DFT results

- adlayer of iPr-amd on Cu(111), 1.41 nm² cell, iPr-amd: N,N'-diisopropylacetamidinate: rev-vdW-DF2 (remark: not checked against measurements) mean formation energy per adsorbate (0.7 per nm², against CH4(g), NH3(g) and H2(g)) 6.01 eV, mean formation energy per adsorbate (1.4 per nm², against CH4(g), NH3(g) and H2(g)) 5.97 eV, mean formation energy per adsorbate (2.1 per nm², against CH4(g), NH3(g) and H2(g)) 6.54 eV
- CN adsorbed on Ru/Si-terminated CsCl-type RuSi(110), slab cell with a surface area of 0.97 nm²: r²SCAN+rVV10//rev-vdW-DF2 (remark: not checked against measurements) mean formation energy per adsorbate (1.0 per nm², against CH4(g), NH3(g) and H2(g)) 2.94 eV, mean formation energy per adsorbate (3.1 per nm², against CH4(g), NH3(g) and H2(g)) 3.00 eV, mean formation energy per adsorbate (4.1 per nm², against CH4(g), NH3(g) and H2(g)) 3.00 eV